Task: estimate the r2SCAN+rVV10//rev-vdW-DF2 result for H2O adsorbed on the Al-terminated NiAl(100) surface (remark: the same calculation in rev-vdW-DF2 missed its lab check).
Answer: adsorption energy, with more negative values meaning stronger binding -1.01 eV

Q: What does r2SCAN on r2SCAN+rVV10 geometries give for the adsorbed product of the step N-H* + AlMe2(OiPr) → N-AlMe(OiPr)* + CH4 on α-cristobalite SiO2(101) with 4.9 NH2 per nm² (coverage 0.61 per nm²) (remark: one of several forms of this termination; the surface is metastable, as it has a lower form; the product may have lower forms)?
A: The adsorbate-induced VL shift vs. the surface before adsorption is 0.59 eV.

Task: estimate the r2SCAN+rVV10 result for a lone Pd ad-atom on Ir(111).
Answer: shortest adatom–Ir bond length at the saddle point of the hop with the lowest activation energy 2.52 angstrom, transition-state height above the clean surface's topmost atom, for the lowest-barrier hop 2.10 angstrom, net atomic charge from Bader analysis at the saddle of the easiest hop 0.07 e and adatom local spin magnetic moment, magnitude, by Hirshfeld analysis at the saddle of the minimum-barrier hop 0.00 μB

Task: estimate the PBEsol on HSE06 geometries result for a complex of a zirconium atom occupying an aluminum lattice site and an yttrium atom occupying an aluminum lattice site in wurtzite AlN (P6_3mc) (charge 0, spin 1/2, about Cs symmetry, nucleus: Zr with 5 N at 2.05 to 2.72 Å, part of the defect and with the most spin) (remark: not checked against measurements; the sign means little, as η is near 1).
Answer: ⁹¹Zr nuclear quadrupole coupling constant (NQCC) 12.4 MHz

Q: What does binary-encounter-Bethe (BEB) theory on G0W0 levels//ωB97X-D3(BJ) give for gaseous RuCpH (name: (cyclopentadienyl)hydridoruthenium) (remark: not checked against measurements)?
A: The total cross section for ionization by electron impact at 50 eV is 19.3 Å², the total cross section for ionization by electron impact at 70 eV is 20.0 Å², the total cross section for ionization by electron impact at 100 eV is 19.3 Å², the total cross section for ionization by electron impact at 200 eV is 15.2 Å², the total cross section for ionization by electron impact at 500 eV is 8.91 Å² and the total cross section for ionization by electron impact at 1000 eV is 5.40 Å².

Q: What does r2SCAN on HSE06 geometries give for a cobalt atom occupying an aluminum lattice site in alpha-Al2O3 (charge -2, spin 1, about C3 symmetry, nucleus: Al with 6 O at 1.78 to 2.00 Å, 3.56 Å from the atom with the most spin, mean of 3 alike)?
A: The quadrupole coupling constant CQ(²⁷Al) is -5.67 MHz and the spin density integrated over the atom's Voronoi cell is 0.001 electrons.

Task: estimate the HSE06-D3(BJ)//r2SCAN+rVV10 with a ωB97M-V cluster correction result for the reaction GaCl3(g) → GaCl2* + Cl* (dissociative adsorption) at the two atoms of one dimer (bare Ge and bare Ge) on Ge(001)-(2×1):Cl surface, apart from the reacting sites (2.56 nm² cell) (remark: r2SCAN+rVV10 missed its lab check on barriers; a higher saddle may lie on the way; a lower path may exist; the saddle covers only a later part of the step; the saddle covers only part of the step).
Answer: backward reaction barrier 0.10 eV

Task: estimate the GGA-PBEsol result for tetragonal (P42/nmc) Hf0.5Zr0.5O2 with La on 6.25% of the cation sites and W on 3.12% of the cation sites (stress-free, one quasi-random Zr15Hf14La2WO64 cell) (remark: the same calculation in r2SCAN+rVV10 missed its lab check).
Answer: energy relative to the polar orthorhombic Pca2_1 phase 14.4 meV per formula unit

Task: estimate the r2SCAN+rVV10 result for a short-circuited VN(001)/PbTiO3(001)/VN(001) heterostructure with PbTiO3 in the tetragonal P4mm phase (16 cation planes thick, ending in TiO2 below and PbO above, rock-salt VN strained to fit the film, abrupt single-domain model, polarized away from the top interface, planes counted from the interface that the polarization points away from) (remark: not checked against measurements; the electrode is strained by up to 5.3%).
Answer: layer-resolved density of states at EF for cation layer 13 0.0062 per eV per cation, layer-resolved density of states at EF for cation layer 14 0.61 per eV per cation, layer-resolved density of states at EF for cation layer 15 0.0046 per eV per cation and layer-resolved density of states at EF for cation layer 16 0.062 per eV per cation

Q: What does one-shot HSE06 on r2SCAN+rVV10 orbitals and geometries give for a (0001) slab in vacuum with 7 cation layers cleaved from bulk wurtzite AlN (space group P6_3mc) (2×2 cell, with 3 × (OH⁻ added on the positive face and H⁺ added on the negative face), doped with 1 Sc for Al per 33 Å² cell, dopants in the outermost cation layer at the polarization's positive face) (remark: not checked against measurements; includes a lasting rearrangement of the host; sensitive to the arrangement of H; the k-mesh can miss a band edge)?
A: The ionization energy I at the face with positive polarization charge is 5.88 eV, the IE of the P⁻ face is 3.96 eV, the depth of the conduction band minimum below the vacuum level of the positive polar face is 2.74 eV, the electron affinity of the negative polar surface is 0.82 eV and the theoretical band-gap energy (counting any surface states) is 3.1 eV.

Q: What does r²SCAN give for an H atom (neighbours Zn at 1.70 Å (which has 3 O), In at 2.15 Å (5 O); nearest O at 2.58 and 2.64 Å; H at 1.70 Å) at two interstitial H from a split H2 (charge 0; as one H on metal and a hydroxyl; the metals nearest to either H are Zn at 1.7 Å, In at 2.1 Å, In at 2.6 Å, In at 2.8 Å and In at 2.9 Å) in amorphous InZnO_x (In/Zn = 2/1) (remark: such values missed their lab check, which had only other elements; a learned potential made the glass)?
A: The ²H quadrupole coupling C_Q (eQV_zz/h) is 0.033 MHz and the quadrupolar asymmetry parameter ηQ is 0.55.

Q: What does LAK on r2SCAN geometries give for an O atom (bonded to 2 In and 2 Zn; 3.59 Å from the defect) at interstitial H (charge -1; as H on metal; nearest metals Zn at 1.7 Å, Zn at 1.7 Å, Zn at 2.6 Å, Zn at 2.7 Å and Zn at 2.9 Å) in amorphous InZnO_x (In/Zn = 1/2) (remark: such values missed their lab check; a learned potential made the glass; usually not the lowest form at this charge; includes a lasting rearrangement of the glass; the sign means little, as η is near 1)?
A: The ¹⁷O C_Q is 1.74 MHz.